1. tetragonal BaAg2GeAs [I4mm]: r2SCAN absolute value of eQV_zz/h at the arsenic nucleus 111 MHz, highest nuclear quadrupole resonance frequency of arsenic 55.6 MHz
2. cubic GeV4Se4S4 [F-43m]: r2SCAN absolute value of eQV_zz/h at the vanadium nucleus 3.44 MHz, highest nuclear quadrupole resonance frequency of vanadium 0.718 MHz, electric field gradient Vzz at Se -6.04 ×10²¹ V/m², asymmetry parameter of the electric field gradient at Se 0.98, electric field gradient Vzz at S 12.5 ×10²¹ V/m², asymmetry parameter of the electric field gradient at S 0.03